Simulation summary

| compound | case | method | remark | energy of the molecular precursor state relative to the gas-phase molecule plus the empty glass [eV] |
|---|---|---|---|---|
| amorphous GeO2 | reaction Ge-O + HF → Ge-F + H-O of one molecule with one Ge-O bond, at one 1.75 Å bond picked as typical, with the attacked Ge bonded to 4 O, and the leaving O to 2 Ge at an angle of 132° to the bond | rev-vdW-DF2 on r2SCAN+rVV10 geometries | not checked against measurements; a learned potential made the glass | -0.32 |
| organosilicate glass (SiCOH) with 25% of its bridges as Si-CH2-Si (Si32C16O48H32 model) | reaction Si-O + NH3 → Si-NH2 + H-O of one molecule with one Si-O bond, local geometry of one site selected for a low transition state: Si–O 1.62 Å, Si–O–Si 162°, 4 O nearest neighbours at the attacked Si, 2 Si at the leaving O | PBE0-D3(BJ) on r2SCAN+rVV10 geometries | not checked against measurements; the glass is a bond-switching model | -0.26 |
| amorphous SiBCN network in which 8% of the atoms are hydrogen (simulation cell Si28B24N54C8H10) | reaction Si-C + NH3 → Si-NH2 + H-C of one molecule with one Si-C bond, at one 1.77 Å bond picked for a low transition state and for a low product, with the attacked Si bonded to 2 N and 1 C, and the leaving C to 1 B and 2 Si at angles of 110° and 117° to the bond | r2SCAN+rVV10 | not checked against measurements; the glass is a bond-switching model; this glass's gap and easiest reactions may be those of defects | -1.88 |
| amorphous Na2Si2O5 network | reaction Si-O + H2O → Si-OH + H-O of one molecule with one Si-O bond, at one 1.57 Å bond between the attacked Si (bonded to 4 O) and the leaving O (bonded to 1 Si and 3 Na, at 119°, 119° and 120° to the bond), selected for its low transition state | r2SCAN on r2SCAN+rVV10 geometries | not checked against measurements; a learned potential made the glass; other bonds change too; the search is unsure in glasses with a metal | -0.98 |
| amorphous Si4O5N2 network | reaction Si-O + HF → Si-F + H-O of one molecule with one Si-O bond, r(Si–O) = 1.65 Å, θ(Si–O–Si) = 91°, one bond selected for low E_product, attacked Si CN = 2 (O) + 2 (N), leaving O CN = 2 (Si) | r2SCAN on r2SCAN+rVV10 geometries | not checked against measurements; a learned potential made the glass | 0.02 |
| a-SiN:H with 20 at.% H (Si44N62H26 model) | reaction Si-H + NH3 → Si-NH2 + H2 of one molecule with one Si-H bond, for a single site chosen for its low-energy product, bond length 1.49 Å, the Si under attack bound to 1 H and 3 N and the departing H to 1 Si | PBE0-D3(BJ) on r2SCAN+rVV10 geometries | not checked against measurements; the glass is a bond-switching model | -0.70 |
| amorphous phosphosilicate with a 1:8 phosphorus-to-silicon atom ratio (represented by Si32P4O74) | reaction Si-O + HBr → Si-Br + H-O of one molecule with one Si-O bond, site selected as typical, Si–O distance 1.62 Å, first shell of 4 O for the attacked Si and 2 Si for the leaving O, Si–O–Si = 148° | r2SCAN on r2SCAN+rVV10 geometries | not checked against measurements; the glass is a bond-switching model | 1.30 |
| amorphous HfSiO4 network | reaction Si-O + H2O → Si-OH + H-O of one molecule with one Si-O bond, scission of one typical 1.61 Å bond, first shell of attacked Si: 4 O, of departing O: 1 Si + 2 Hf, O-centered angles involving this bond 96° and 159° | r2SCAN+rVV10 | not checked against measurements; a learned potential made the glass; other bonds change too; the search is unsure in glasses with a metal | 0.04 |
| BPSG oxide with atomic ratios B/Si = 3/14 and P/Si = 2/14 (simulation cell Si28B6P4O75) | reaction P=O + H2O → P(OH)-OH of one molecule with one P=O bond, at one 1.45 Å bond picked as typical, with the attacked P bonded to O at 1.45, O at 1.57, O at 1.57 and O at 1.58 Å, and the double bond's O to P at 1.45 Å, the 1st of 2 such | r2SCAN+rVV10 | not checked against measurements; the glass is a bond-switching model; other bonds change too | -0.63 |
| methyl-terminated OSG (SiCOH) with Me/Si = 1.0 (Si22C22O33H66 cell) | reaction Si-O + HCl → Si-Cl + H-O of one molecule with one Si-O bond, at one 1.64 Å bond picked for a low transition state, with the attacked Si bonded to O at 1.62, O at 1.64, O at 1.65 and C at 1.84 Å, and the leaving O to 2 Si at an angle of 127° to the bond | r2SCAN+rVV10 | not checked against measurements; the glass is a bond-switching model | -0.49 |
| amorphous SiCN:H with a hydrogen content of 39 at.% (simulation cell Si36N22C28H54) | reaction Si-CH3 + H2S → Si-SH + CH4 of one molecule with one Si-CH3 bond, for one 1.85 Å bond taken as typical, with C (coordinated to 3 H and 1 Si, at 110°, 111° and 111° to the bond) displaced from the attacked Si (coordinated to 1 H, 2 N and 1 C) | r2SCAN on r2SCAN+rVV10 geometries | not checked against measurements; the glass is a bond-switching model | -0.19 |
| amorphous SiO2 network | reaction Si-O + HF → Si-F + H-O of one molecule with one Si-O bond, single site chosen for a low-energy product: bond length 1.65 Å, Si under attack with 4 O neighbors, departing O with 2 Si neighbors and a bond angle of 157° | PBE0-D3(BJ) on r2SCAN+rVV10 geometries | not checked against measurements; a learned potential made the glass | -0.13 |